Computed values

With PBEsol, we obtain for the band of the Sb-H stretch of SbH2 bonded to Si (the lower in wavenumber of 2 such; one mode per cell) at the reacting site after the step SbH3(g) → SbH2* + H* (at the two atoms of one dimer (bare Si and bare Si)) on clean, 2×1-reconstructed (001) face of silicon (slab model with a cell area of 2.4 nm²) (remark: the product may have lower forms) a bond length averaged over the stretching bonds of 1.750 Å. With PBEsol, we obtain for the band of the antisymmetric Si-C stretch of CH3 bonded to Si (mixed with the rock of CH3 bonded to Si; skeletal bend at Si bonded to two C, N and O; one mode per cell) at the reacting site after the step O-H* + SiMe3(NMe2) → O-SiMe2(NMe2)* + CH4 on amorphous SiO2 with 4.1 OH per nm² (1.5 nm² cell) (remark: one small patch, and a learned potential made the glass; the product may have lower forms) a bond length averaged over the stretching bonds of 1.854 Å.